Simulation summary

Task: estimate the DFT-PBEsol result for Cr2Ir in Cmcm.
Answer: volume 12.3 Å^3/atom

Q: What does DFT-PBEsol give for PdCo2Pt5Ni2 in P2/m?
A: The volume is 13.3 Å^3/atom.

Task: estimate the DD-RSH-CAM result for AgPbOBr in P4/nmm.
Answer: computed lowest direct band-gap energy E_dir 2.000 eV

Q: What does HISS give for SrFeRhAs2 in F222 (I-4m2 ordered phase)?
A: The electronic DOS in a window of about ±0.4 eV centered on the Fermi energy is 0.274 states/eV per atom.

Q: What does DFT (r2SCAN) give for ordered Mg0.2Cd0.4Hg0.4Te in C2/m (4 GPa)?
A: The unit-cell edge length a is 13.95 Å, the b-axis lattice constant is 4.165 Å, the c-axis length is 10.28 Å, the calculated density is 8.142 g cm⁻³, the mean nearest-neighbour distance is 2.927 Å and the shortest Cd–X distance (X in the first shell) is 2.950 Å.

Task: estimate the r2SCAN+D3(BJ) result for Nb2Sn3S10 in C2/m (+4.5% shear, axes [010] and [100]).
Answer: strain energy Es 4.939 meV per atom and shear stress τ 1.989 GPa

Task: estimate the DFT (r2SCAN) result for Mn5S6 in P-31c (remark: not the ground state).
Answer: magnetic moment 2.09 μ_B/atom

Task: estimate the DFT (LDA) result for Ga5AlP2Sb4 in C2.
Answer: computed lowest direct band-gap energy E_dir 0.420 eV

Task: estimate the DFT (r2SCAN) result for Zr3PbC in Cmcm (+1.6% biaxial strain parallel to (010), zero out-of-plane strain).
Answer: electronic DOS in a window of about ±0.2 eV centered on the Fermi energy 0.484 states/eV per atom, strain energy Es 9.477 meV per atom and average in-plane stress (σxx + σyy)/2 (tensile > 0) 4.751 GPa

Task: estimate the hybrid DFT (HSE06) result for NaLiGeTeO6 in R3 (+1% biaxial strain in the (0001) plane).
Answer: strain along the (0001) plane normal -0.476 %

Q: What does DFT (r2SCAN) give for CuNi2Sn in P4/mmm?
A: The computed bandgap is 0.00 eV.

Task: estimate the DFT (LDA) result for ordered Co3Al0.5Ga0.5Si2 in P6/mmm (remark: doubtful: it includes the strain energy of another functional's geometry).
Answer: formation energy -0.47 eV/atom

Q: What does DFT (r2SCAN) give for FePt2Pd6 in C2/m (+3% shear, axes [001] and [010])?
A: The electronic DOS in a window of about ±0.2 eV centered on the Fermi energy is 0.894 states/eV per atom, the spin polarization ratio near the Fermi energy is -23.67 %, the highest spin moment of any atom is 3.610 μ_B, the strain energy Es is 3.917 meV per atom and the shear stress τ is 2.821 GPa.

Task: estimate the hybrid DFT (HSE06) result for LiGaSnSe4 in Ama2.
Answer: formation energy -0.69 eV/atom

Task: estimate the SevenNet-l3i5 (machine-learned potential) result for Co2Pt3Ni2 in R3m.
Answer: formation energy 0.06 eV/atom

Task: estimate the TASK result for alpha-Ta2C in P-3m1.
Answer: electronic DOS in a window of about ±0.2 eV centered on the Fermi energy 0.218 states/eV per atom

Task: estimate the BEEF-vdW result for GdCoPbSi2 in Aem2 (10 GPa).
Answer: computed bandgap 0.00 eV

Task: estimate the DFT-PBEsol result for ZrNbW4Cr2N4 in I4mm (+2.4% uniaxial strain along [001], other dimensions held) (remark: doubtful).
Answer: strain energy Es 10.44 meV per atom

Q: What does PET-OMat-S (machine-learned potential) give for Sr6AgPt in P3?
A: The formation energy is -0.34 eV/atom.

Q: What does MS-B86bl give for InGa2N2Sb in P3m1 (remark: doubtful: it includes the strain energy of another functional's geometry)?
A: The formation energy is 0.20 eV/atom.

Q: What does rVV10 give for NbMn2Te6 in C2/m?
A: The average distance from the Mn site to its 6 nearest neighbors is 2.685 Å.

Q: What does DFT (r2SCAN) give for FeCSi in C2/m (ferromagnetic order)?
A: The magnetic moment is 0.25 μ_B/atom.

Q: What does HSE06+D3(BJ) give for ordered HfS1.2Te0.8 in P3m1 (+2.25% biaxial strain parallel to (0001), zero out-of-plane strain)?
A: The computed lowest direct band-gap energy E_dir is 0.825 eV.

Q: What does HISS give for γ-MoC (+3.6% shear, axes [0001] and [11-20])?
A: The electronic DOS in a window of about ±0.2 eV centered on the Fermi energy is 0.141 states/eV per atom, the strain energy Es is 12.95 meV per atom and the shear stress τ is 11.44 GPa.